DFT results

Crystal  Symmetry  Case  Theory  Average distance from each atom to its closest neighbor [Å]  Slab thickness d between the centres of the outermost atoms [Å]  Closest atom–atom distance [Å]
Ru3Ta  R-3m  (0001) slab, 8.8-Å-thick slab  DFT-r2SCAN  2.575  6.492  2.556
Zr4MnRh3  P4/mmm  (110) surface, 6.8 Å film  DFT-r2SCAN  2.737  4.815  2.636